First-principles data

[r2SCAN meta-GGA] zinc-blende GaAs in F-43m, Ga on As's site next to N on As's site, in its lowest form at each charge: relaxation volume (charge -2, Fermi level at the valence band top) = -23.4 Å³, relaxation volume (charge -2, Fermi level at the conduction band bottom) = -58.9 Å³, slope of the formation energy with tensile biaxial strain in the (001) plane (charge -2, Fermi level at the valence band top, minimum over orientations) = 117 meV/%, slope of the formation energy with tensile biaxial strain in the (001) plane (charge -2, Fermi level at the valence band top, maximum over orientations) = 130 meV/%, slope of the formation energy with tensile strain under uniaxial stress along [110] (charge -2, Fermi level at the valence band top, minimum over orientations) = 51 meV/%, slope of the formation energy with tensile strain under uniaxial stress along [110] (charge -2, Fermi level at the valence band top, maximum over orientations) = 69 meV/%
[r2SCAN meta-GGA] VN (vanadium nitride) in P-6m2, In_V defect (remark: a structure wasn't relaxed in its final electronic state): Bader charge of In = 1.43 e, magnetic moment of In = 0.09 μB, relaxation volume = 8.5 Å³, shortest In-N distance = 2.19 Å, shortest In-V distance = 2.67 Å
[PBEsol ΔSCF on r²SCAN+rVV10 geometries] TaN(100) (cubic, clean, distorted), surface Ta atom (bonded to 5 N, and to 2 C of the adsorbate; 0.6 Å below the adsorbate-free surface's top heavy atom) beside intact adsorbed MgCp2, coverage 0.65 per nm² (remark: its lab check passed, but had no case like this; the thin slab distorts; the surface is metastable, as it has a lower form; partly dissociated, with a bond stretched by over 18%; the slab is probably too thin, so it may be 0.4 eV off): core-level Ta 4f7/2 binding-energy shift (relative to the substrate's own line) = -0.14 eV
[HSE06 on r²SCAN geometries] amorphous phase of In-Ga-Zn-O with 3:2:1 cation stoichiometry, O atom (bonded to 3 In; to 4 In without the defect; 3.00 Å from the defect) at an O vacancy with one H 2.3 Å away (charge -1; as H on metal; the missing O was bonded to 2 In and 2 Ga; the metals nearest to the vacant site are In at 1.8 Å, Ga at 2.2 Å, In at 2.4 Å, Ga at 2.4 Å and In at 2.8 Å) (remark: such values missed their lab check; a learned potential made the glass; metals trap two of the electrons, and in HSE06 such forms are almost never as stable as charge +1): quadrupole coupling C_Q of ¹⁷O = 3.57 MHz
[PBEsol on HSE06 geometries] cubic indium oxide, Pd_In defect, charge 0, spin 1/2, on the In site with 6 O at a mean 2.18 Å, about Ci symmetry, nucleus: In with 6 O at 2.14 to 2.24 Å, 3.35 Å from the atom with the most spin, mean of 2 alike, the higher in axial coupling's size of 2 such (remark: rough, as it's sensitive to the k-mesh; the isotropic part lacks core polarization): isotropic ¹¹⁵In hyperfine coupling a = -33.2 MHz, axial ¹¹⁵In hyperfine coupling b (A∥ = a + 2b) = 1.59 MHz
[HSE06 on r²SCAN geometries] amorphous In-Ga oxide (In:Ga = 3:1), In atom (bonded to 4 O at 2.02 to 2.10 Å), defect-free, quenched sample 7 (remark: such values missed their lab check, which had only other elements; a learned potential made the glass): quadrupole coupling C_Q of ¹¹⁵In = 171 MHz
[RPBE//rev-vdW-DF2] I(ads) on tetragonal WSi2(112) with Si termination and 14.5 F(ads) per nm² already present, 1.24 nm² cell (remark: the same calculation in rev-vdW-DF2 missed its lab check on clean surfaces; the surface itself rearranges; the layer rearranges into a higher form than its reference, and a lower one may exist; an adsorbed state may be short-lived; the layer has a lower arrangement that the search missed; may include a further rebuilding of the surface): adsorption energy (negative if bound) = -1.02 eV, change in adsorption energy from the clean surface (positive if weaker) = 1.33 eV
[r2SCAN meta-GGA] amorphous In-Ga-Zn oxide (In:Ga:Zn = 1:4:1), Ga atom (bonded to 4 O; to 5 O without the defect; 3.45 Å from the defect) at an O vacancy (charge +2; the missing O was bonded to 1 In, 1 Ga and 1 Zn; nearest metals Ga at 2.0 Å, Zn at 2.3 Å, In at 2.8 Å, Ga at 3.1 Å and Zn at 3.1 Å) (remark: such values missed their lab check; a learned potential made the glass; includes a lasting rearrangement of the glass): quadrupole coupling C_Q of ⁷¹Ga = 20.7 MHz, field-gradient asymmetry η = 0.40